DFT results

DFT-LDA predicts that In6P2As3Sb (P2/m) (remark: doubtful: it includes the strain energy of another functional's geometry) has an E_f of 0.0 eV per atom. HSE06 hybrid DFT predicts that Ge replacing Al in K2H2AlOF5 (Cmcm) (on 1 of 4 sublattice sites) has a calculated largest gap near EF of 4.081 eV, a calculated ε(lowest unoccupied) − ε(highest occupied) of 1.779 eV, a total spin moment per cell of 1 μ_B and a maximum atom-resolved spin moment of 0.297 μ_B. DFT (PBEsol) predicts that Ag substituting for Ca in Ca4Al6O13 (I-43m) (1 in 8) has a substitutional energy of 7.3 eV. HSE03 predicts that I replacing Cl in a sheet of HfS2Cl2 (on 1 of 12 sublattice sites) has a calculated largest gap near EF of 2.517 eV and a calculated ε(lowest unoccupied) − ε(highest occupied) of 2.517 eV. HSE06 hybrid DFT predicts that the (0 1 0) facet of Ba3CaMg (Cmcm) (12.1 Å slab) has a D(E) averaged from about 0.2 eV below to about 0.2 eV above EF of 1.200 states/eV per atom. HSE06 hybrid DFT predicts that the (0 0 1) facet of Fe5Ni6Ge (Immm) (15.7 Å slab) (remark: doubtful: the cells may be in different spin or electronic states, so their differences needn't come from the stated change) has a magnetic moment per atom of 1.6 Bohr magnetons per atom. r2SCAN meta-GGA predicts that Te replacing Cl (site 4 of 4) in Li3CuCl4 (R3m) (on 1 of 16 sublattice sites) has a lattice parameter along the a axis of 3.871 angstrom, a unit-cell edge length c of 38.18 angstrom, an average nearest-neighbor distance at the 4-coordinate dopant site of 2.567 angstrom and a change in average atomic volume of 3.095 %. GAM predicts that the (11-20) surface of ScTiSnN (P63mc) (7.9 Å film) has a calculated E_gap of 0.0 eV. SevenNet-l3i5 (machine-learned potential) predicts that the (11-20) facet of MnFe2Co (P-6m2) (6.1 Å slab) has a surface energy σ of 3.1 J m-2. optB88-vdW predicts that a neutral La-on-Al antisite in LaPt3Al2 (Cmcm) (24-atom host supercell, chemical potentials taken from the elemental phases) (remark: doubtful: it includes the strain energy of another functional's geometry) has a defect formation enthalpy ΔHf of 2.3 eV. HSE06 hybrid DFT gives the (0 0 1) facet of ScZnIn2 (Cmcm) (7.4 Å slab) (remark: doubtful) a D(E) averaged from about 0.2 eV below to about 0.2 eV above EF of 0.506 states/eV per atom. HISS predicts that a two-dimensional crystal of HfNb2Se6 (C2/m) (2-layer slab) has a calculated E_gap of 0.0 eV. DFT (PBEsol) gives a neutral missing O atom (site 3 of 3) in Sc6O5 (C2/m) (supercell size: 33 atoms, chemical potential limit: O-rich) a defect formation enthalpy ΔHf of 6.1 eV. mBEEF predicts that the (11-20) facet of potassium hydrosulfide (KHS) (R3m) (12.3 Å slab) has a calculated E_gap of 3.7 eV. SevenNet-0 (machine-learned potential) predicts that Co11NiZn4C2 (I4mm) has a shear sound speed (polycrystalline) of 2.692 km s⁻¹ and a Debye temperature (elastic) of 405.4 K. HISS predicts that the (0 1 0) facet of OsBiSe (P2_1/c) (9.6 Å slab) has a calculated E_gap of 0.0 eV. MS2 gives Sn2PbTeO4Br2 (Amm2) a hole conductivity effective mass (directional harmonic mean) of 1.401 m_e. r2SCAN meta-GGA gives the (1 0 0) facet of europium hydride bromide (EuHBr) (P4/nmm) (4.1 Å slab) a maximum atom-resolved spin moment of 6.579 μ_B. PBEsol+DMFT predicts that Co2Ni2Cu3 (C2/m) has a largest persistent d-electron local moment in the paramagnet of 0.904 μ_B, a largest instantaneous d-electron local moment of 1.624 μ_B and a quasiparticle mass enhancement factor m*/mb of 2.306. HISS predicts that the (1 1 0) facet of NaO2Cl (C2/c) (12.9 Å slab) has a calculated Eg^dir of 5.322 eV. r2SCAN meta-GGA predicts that the (1 0 1) facet of Ti4VGe3 (I4/mcm) (8.8 Å slab) has a D(E) averaged from about 0.2 eV below to about 0.2 eV above EF of 0.955 states/eV per atom. SOGGA gives the (10-10) facet of Y3PdAl5 (P-62m) (6.0 Å slab) a D(E) averaged from about 0.2 eV below to about 0.2 eV above EF of 1.042 states/eV per atom. HSE06 hybrid DFT gives the (1 0 1) facet of La3Ag2Zn (P4/mmm) (10.6 Å slab) an E_vac − EF of 2.9 eV. r2SCAN+SOC gives Sb replacing As in Pd2AsTe (P2_1/c) (on 1 of 8 sublattice sites) (remark: doubtful: it includes the strain energy of another functional's geometry) a substitutional energy of -0.2 eV. r2SCAN meta-GGA predicts that a neutral missing Ag atom in potassium tetrafluoroargentate(III) (KAgF4) (I4/mcm) (supercell of 24 atoms) has a calculated largest gap near EF of 0.893 eV and a calculated ε(lowest unoccupied) − ε(highest occupied) of 0.181 eV. HISS gives the (0 0 1) facet of magnesium orthogermanate (Mg2GeO4) (Fddd) (5.4 Å slab) (remark: doubtful: it includes the strain energy of another functional's geometry) a surface energy σ of 1.1 J m-2. HSE06 hybrid DFT gives Pb replacing Bi (8-fold site) in CaRhBi2 (P4/nmm) (on 1 of 16 sublattice sites) a D(E) averaged from about 0.4 eV below to about 0.4 eV above EF of 0.472 states/eV per atom. HSE06 hybrid DFT predicts that the (1 1 0) facet of NbV4W5 (P4/mmm) (8.7 Å slab) has a D(E) averaged from about 0.2 eV below to about 0.2 eV above EF of 0.609 states/eV per atom. HSEsol gives a film, in (100) orientation, of SrPd2InSn (~9 Å thick, indexed on the ordered crystal's axes, outermost Sn replaced by Si) an E_vac − EF of 3.7 eV. HSE12 gives a neutral Se vacancy (site 3 of 9) in MoV4SSe9 (R3m) (45-atom cell) a total spin moment per cell of 14 μ_B and a maximum atom-resolved spin moment of 1.936 μ_B. DFT (PBEsol) predicts that NaCl-type lithium iodide has an E_f of -1.4 eV per atom. Experimentally, it has a formation enthalpy of -64.8 kcal/mol (single crystal, 298 K). PET-OMat-S (machine-learned potential) predicts that potassium manganese chloride (KMnCl3) (P4/mbm) (remark: not the ground state) has an E_f of -1.6 eV per atom. Experiment gives KMnCl3 (phase not stated) a formation enthalpy of -223.4 kcal/mol (298 K, solution calorimetry).